Calculated properties

the Si-terminated HfSi(210) slab with HfBr3 adsorbed (bulk axes b < c < a) was studied in r2SCAN+rVV10//rev-vdW-DF2 (remark: the same calculation in rev-vdW-DF2 missed its lab check), where its E_ads (negative if bound) equals -4.14 eV and its energy of formation from Hf(s), HBr(g) and H2(g) equals -6.96 eV.

W(CO)6 precursor or reactant on an unpassivated β-Ga2O3(010) surface (molecular adsorption, coverage 0.73 nm⁻²) was studied in r2SCAN+rVV10 (remark: not checked against measurements; the surface is metastable, as it has a lower form), where its adsorption energy E_ads (negative = exothermic) equals -1.73 eV.

COS on hydroxylated monoclinic HfO2(-111) with 2.3 terminal and 2.3 bridging OH per nm² (molecular adsorption, coverage 0.76 nm⁻²) was studied in HSE06-D3//r2SCAN+rVV10 (remark: not checked against measurements; at best metastable, as a reacted form is lower in r2SCAN+rVV10), where its adsorption energy E_ads (negative = exothermic) equals -0.89 eV.

MoF6 adsorbed on 4H-SiC(0001) with monolayer OH termination of the top Si atoms (molecular adsorption, coverage 1.02 nm⁻²) was studied in r2SCAN+rVV10 (remark: not checked against measurements; the gap nearly closes, so it's sensitive to the cell and method; an idealized termination), where its adsorption energy E_ads (negative = exothermic) equals -0.34 eV.

Within rev-vdW-DF2//r2SCAN+rVV10, Cr(CO)6 on 1 ML H-capped Si(111) (one H atop each top Si) (molecular adsorption, coverage 0.87 nm⁻²) (remark: not checked against measurements) is found to have an adsorption energy E_ads (negative = exothermic) of -0.27 eV.

trimethylindium adsorbed on clean MgO(100) (molecular adsorption, coverage 0.71 nm⁻²) was studied in r2SCAN+rVV10 (remark: not checked against measurements), where its adsorption energy E_ads (negative = exothermic) equals -1.31 eV.

Within rev-vdW-DF2, AlH3(N(CH3)3) adsorbed on Al/Sc-terminated Al3Sc(111) precovered with 6.9 Cl per nm² (1.16 nm² cell) (remark: this method missed its lab check on clean surfaces; an adsorbed state may be short-lived; it may split as it lands) is found to have an E_ads (negative if bound) of -1.23 eV and an adsorption energy relative to that on the clean surface (positive = destabilized) of 0.27 eV.

GaCl adsorbed on hydroxylated α-Al2O3(0001), with 15.3 bridging OH per nm² (coverage 0.73 per nm², intact) was studied in HSE06-D3//r2SCAN+rVV10 (remark: not checked against measurements; partly dissociated, with a bond stretched by over 18%), where its adsorption energy E_ads (negative = exothermic) equals -1.28 eV.

Within HSE06-D3//r2SCAN+rVV10, AlCl3 adsorbed at the bare (101) facet of anatase-phase TiO2 (molecular adsorption, coverage 0.86 nm⁻²) (remark: not checked against measurements; counts from the monomer, though the vapour can be largely dimers) is found to have an adsorption energy E_ads (negative = exothermic) of -2.86 eV.

Cu(acac)2 adsorbed on Al-terminated θ-CuAl2(001) (acac: acetylacetonate) was studied in r2SCAN+rVV10//rev-vdW-DF2 (remark: the same calculation in rev-vdW-DF2 missed its lab check; a bond is so stretched that an adsorbate may be little more than its pieces), where its E_ads (negative if bound) equals -4.50 eV and its energy of formation from Cu(s), CH4(g), H2O(g) and H2(g) equals 8.58 eV.

adsorbed PH3 on Ru(0001) was studied in RPBE//rev-vdW-DF2 (remark: the same calculation in rev-vdW-DF2 missed its lab check; some starts fell apart, so it may be short-lived), where its E_ads (negative if bound) equals -1.07 eV.

Within ωB97M-V//r2SCAN+rVV10, EtSH adsorbed on bare bixbyite Y2O3(111) (molecular adsorption, coverage 0.52 nm⁻²) (remark: not checked against measurements; at best metastable, as a reacted form is lower in r2SCAN+rVV10) is found to have an adsorption energy E_ads (negative = exothermic) of -1.10 eV.